Q: What does HSE12s give for Nb1 Ta2 W5(100) surface (I4/mmm, tetragonal) (11.3 Å thick film)?
A: The calculated E_gap is 0.00 eV.

Task: estimate the r²SCAN result for neutral interstitial Li in Hf1 O4 V1 (P2/c, monoclinic) (supercell of 24 atoms).
Answer: maximum host-atom displacement Δr_max 0.157 angstrom

Q: What does TASK give for LaPd2Al4Si (P4/nmm)?
A: The near-Fermi-level density of states (DOS, window half-width ≈ 0.4 eV) is 0.301 states/eV per atom.

Task: estimate the BEEF-vdW result for In3 Pd1 Pt2 Ti3 (P-6, hexagonal).
Answer: ΔEf -0.45 eV/atom

Task: estimate the HSE06 result for Ag2 Cd1 S2 Se1 Sn1 Te1 (Cm, monoclinic).
Answer: E_onset (α = 10 μm⁻¹) 2.523 eV, R at 589 nm 21.04 %, optical constant n at 589 nm 2.654, k at 589 nm 0.304, optical constant n at 193 nm 2.355 and k at 193 nm 1.528

Task: estimate the HSE06 result for Pd4 Pt1 Rh1(001) surface (C2/m, monoclinic) (8.4 Å thick film).
Answer: calculated E_gap 0.00 eV

Task: estimate the r²SCAN result for La4Ni3O8 (Fmmm) (remark: doubtful: a missing or small moment may come from starting with too little spin, or none).
Answer: unit-cell parameter a 5.558 angstrom, unit-cell edge length b 5.560 angstrom and c-axis length 26.31 angstrom

Q: What does PET-OMat-S (machine-learned potential) give for a substitutional Mg impurity at the Ti site in C54-TiSi₂ (substituted fraction x = 1/12)?
A: The substitution energy is 2.90 eV.

Q: What does LDA give for As1 Ir1 Te1(001) surface (P2₁/c, monoclinic) (12.4 Å thick film)?
A: The electron affinity χ is 4.71 eV.

Task: estimate the r²SCAN result for Ga1 In2 P2 Sb1 (Cm, monoclinic) (remark: doubtful: a label or description may not fit the structure that was computed).
Answer: unit-cell parameter a 7.340 angstrom and c-axis length 4.230 angstrom

Q: What does SevenNet-l3i5 (machine-learned potential) give for a neutral Sn-on-C antisite in C1 Sn1 Ti3 (Cmcm, orthorhombic) (supercell size: 30 atoms, reference: pure elements)?
A: The defect formation energy is 5.15 eV.

Task: estimate the r²SCAN result for Co2 Fe1(110) surface (C2/m, monoclinic) (6.8 Å thick film) (remark: doubtful: this method may have relaxed the cell to another structure than the given one).
Answer: surface energy γ 2.74 J/m^2

Task: estimate the HISS result for Cl2 Rb1(100) surface (I4/mmm, tetragonal) (6.7 Å thick film).
Answer: calculated smallest direct gap 3.742 eV

Q: What does PBEsol give for a substitutional Al impurity at the Zn site (next to 4 Ta and 8 Zn) in Ta1 Zn3 (P4/mmm, tetragonal) (substituted fraction x = 1/24)?
A: The substitution energy is 0.14 eV.

Task: estimate the MACE-MPA-0 (machine-learned potential) result for Li3Ba2TaN4 (C2/c).
Answer: average volume per atom 15.7 Å3/atom

Task: estimate the LDA result for a substitutional Ir impurity at the Al site in Al1 N1 (substituted fraction x = 1/24).
Answer: net spin magnetization integrated over the cell 2 μ_B